Computed values

* a-Si3N4 with 4.3 NH2/nm² and 4.3 NH/nm², MoCl5 adsorbed on a full inhibitor layer of 1,2,4-triazole (bound by triazole + NH2* → C2H2N3* + NH3; 3.4 per nm²), surface cell area 1.16 nm²: rev-vdW-DF2//r²SCAN+rVV10 (remark: not checked against measurements; one patch of a glass that a learned potential made; the slab has a lower form) non-dissociative adsorption energy (negative if bound) -1.38 eV
* a-Al2O3 with a surface OH coverage of 7.2 per nm², reaction C2H2N3* + H2 → triazole + H* at a full inhibitor layer of 1,2,4-triazole (bound by triazole + OH* → C2H2N3* + H2O; 2.7 per nm²), at a gas pressure of 10 Pa, in a 1.11 nm² simulation cell: transition-state theory on ωB97M-V//r²SCAN+rVV10 (remark: r2SCAN+rVV10 missed its lab check on layers' densities and losses; one patch of a glass that a learned potential made; the slab has a lower form) log₁₀ of the net reaction rate per surface site (s⁻¹) at 150 °C, side reactions ignored -30.9, log₁₀ of the net reaction rate per surface site (s⁻¹) at 250 °C, side reactions ignored -24.5, log₁₀ of the net reaction rate per surface site (s⁻¹) at 350 °C, side reactions ignored -20.1, log₁₀ of the net reaction rate per surface site (s⁻¹) at 450 °C, side reactions ignored -16.9